r²SCAN predicts that HfPt$_{10}$Ti (space group C2/m) has an average of the 12 shortest interatomic distances from the Hf site of 2.791 Å.